First-principles data

Q: What does r2SCAN + spin-orbit coupling give for Cs3 Hf2 P5 S18 (Cc)?
A: The SOC-induced valence-band spin splitting is 0.00 meV and the conduction band spin-splitting energy is 0.00 meV.

Q: What does r2SCAN + spin-orbit coupling give for Cs1 Cu1 Hf1 S1 Se2 (Cmcm)?
A: The SOC-induced valence-band spin splitting is 0.00 meV, the valence-band spin-splitting coefficient α is 0.00 eV Å, the conduction band spin-splitting energy is 0.00 meV and the linear spin-splitting coefficient of the conduction band is 0.00 eV Å.

Task: estimate the r2SCAN + spin-orbit coupling result for CsVS2 (C2/c).
Answer: SOC-induced valence-band spin splitting 0.00 meV, valence-band spin-splitting coefficient α 0.00 eV Å, conduction band spin-splitting energy 0.00 meV and linear spin-splitting coefficient of the conduction band 0.00 eV Å

Q: What does r2SCAN + spin-orbit coupling give for C₈H₁₇N₃O₅ (P2₁)?
A: The SOC-induced valence-band spin splitting is 5 meV and the conduction band spin-splitting energy is 0.00 meV.

Task: estimate the r2SCAN + spin-orbit coupling result for C₁₉H₁₅NO₂S (P1̄).
Answer: SOC-induced valence-band spin splitting 0.00 meV, valence-band spin-splitting coefficient α 0.00 eV Å, conduction band spin-splitting energy 0.00 meV and linear spin-splitting coefficient of the conduction band 0.00 eV Å

Task: estimate the r2SCAN + spin-orbit coupling result for NaSnClF2 (P21/m).
Answer: SOC-induced valence-band spin splitting 0.00 meV, valence-band spin-splitting coefficient α 0.00 eV Å, conduction band spin-splitting energy 0.00 meV and linear spin-splitting coefficient of the conduction band 0.00 eV Å

Q: What does r2SCAN + spin-orbit coupling give for Ag2 K1 P1 S4 (I4̄2m)?
A: The SOC-induced valence-band spin splitting is 0.00 meV and the conduction band spin-splitting energy is 0.00 meV.

Task: estimate the r2SCAN + spin-orbit coupling result for HfF₄·3H₂O (P2₁/c).
Answer: SOC-induced valence-band spin splitting 0.00 meV, valence-band spin-splitting coefficient α 0.00 eV Å, conduction band spin-splitting energy 0.00 meV and linear spin-splitting coefficient of the conduction band 0.00 eV Å

Q: What does r2SCAN + spin-orbit coupling give for the hafnium platinum arsenide Hf₃Pt₃As₄ (I4̄3d)?
A: The SOC-induced valence-band spin splitting is 110 meV and the conduction band spin-splitting energy is 0.00 meV.

Task: estimate the r2SCAN + spin-orbit coupling result for Br3 La9 Sb16 (P6₃/m).
Answer: SOC-induced valence-band spin splitting 0.00 meV, valence-band spin-splitting coefficient α 0.00 eV Å, conduction band spin-splitting energy 0.00 meV and linear spin-splitting coefficient of the conduction band 0.00 eV Å

Q: What does r2SCAN + spin-orbit coupling give for the calcium silver tin selenide CaAg₂SnSe₄ (I222)?
A: The SOC-induced valence-band spin splitting is 0.00 meV, the valence-band spin-splitting coefficient α is 0.15 eV Å and the conduction band spin-splitting energy is 0.00 meV.

Q: What does r2SCAN + spin-orbit coupling give for SrGeO₃ (strontium germanate) (P2₁2₁2₁)?
A: The SOC-induced valence-band spin splitting is 0.00 meV and the conduction band spin-splitting energy is 0.00 meV.

Q: What does r2SCAN + spin-orbit coupling give for Ge3 O12 Sr3 Y2 (Ia3̄d)?
A: The SOC-induced valence-band spin splitting is 0.00 meV, the valence-band spin-splitting coefficient α is 0.00 eV Å, the conduction band spin-splitting energy is 0.00 meV and the linear spin-splitting coefficient of the conduction band is 0.00 eV Å.

Task: estimate the r2SCAN + spin-orbit coupling result for Cl2 Fr1 K1 O8 (R3̄m).
Answer: SOC-induced valence-band spin splitting 0.00 meV, valence-band spin-splitting coefficient α 0.00 eV Å, conduction band spin-splitting energy 0.00 meV and linear spin-splitting coefficient of the conduction band 0.00 eV Å

Q: What does r2SCAN + spin-orbit coupling give for K2 S4 Te1 (C2/m)?
A: The SOC-induced valence-band spin splitting is 0.00 meV, the valence-band spin-splitting coefficient α is 0.00 eV Å, the conduction band spin-splitting energy is 0.00 meV and the linear spin-splitting coefficient of the conduction band is 0.00 eV Å.

Task: estimate the r2SCAN + spin-orbit coupling result for the magnesium gallium arsenide MgGaAs (C2).
Answer: SOC-induced valence-band spin splitting 12 meV, conduction band spin-splitting energy 0.00 meV and linear spin-splitting coefficient of the conduction band 0.08 eV Å

Task: estimate the r2SCAN + spin-orbit coupling result for C₁₆H₂₀N₂OS (P1̄).
Answer: SOC-induced valence-band spin splitting 0.00 meV, valence-band spin-splitting coefficient α 0.00 eV Å, conduction band spin-splitting energy 0.00 meV and linear spin-splitting coefficient of the conduction band 0.00 eV Å

Task: estimate the r2SCAN + spin-orbit coupling result for Na4 O9 Si3 Sr1 (R32).
Answer: SOC-induced valence-band spin splitting 2 meV and conduction band spin-splitting energy 0.00 meV

Q: What does r2SCAN + spin-orbit coupling give for C₂H₈AsNO₃ (P2₁)?
A: The SOC-induced valence-band spin splitting is 0.00 meV and the conduction band spin-splitting energy is 0.00 meV.

Q: What does r2SCAN + spin-orbit coupling give for full-Heusler Ba₂AuSb?
A: The SOC-induced valence-band spin splitting is 0.00 meV, the valence-band spin-splitting coefficient α is 0.00 eV Å, the conduction band spin-splitting energy is 0.00 meV and the linear spin-splitting coefficient of the conduction band is 0.00 eV Å.

Q: What does r2SCAN + spin-orbit coupling give for AgC4N3 (Ima2)?
A: The SOC-induced valence-band spin splitting is 5 meV and the conduction band spin-splitting energy is 0.00 meV.

Task: estimate the r2SCAN + spin-orbit coupling result for Se (C2/m).
Answer: SOC-induced valence-band spin splitting 0.00 meV, valence-band spin-splitting coefficient α 0.00 eV Å, conduction band spin-splitting energy 0.00 meV and linear spin-splitting coefficient of the conduction band 0.00 eV Å

Q: What does r2SCAN + spin-orbit coupling give for Cl1 F6 I1 Rb2 (P1)?
A: The SOC-induced valence-band spin splitting is 11 meV and the conduction band spin-splitting energy is 200 meV.

Task: estimate the r2SCAN + spin-orbit coupling result for B2 Ba1 Ge1 S6 (P1).
Answer: SOC-induced valence-band spin splitting 11 meV and conduction band spin-splitting energy 5 meV